Hf2VIn (P4/mmm), (001) in-plane biaxial strain of +1%, no out-of-plane cell relaxation
functional: DFT-LDA
N(E) within ~0.2 eV of E_F: 1.124 states/eV per atom
average electron speed at the Fermi level: 2.685 10⁵ m/s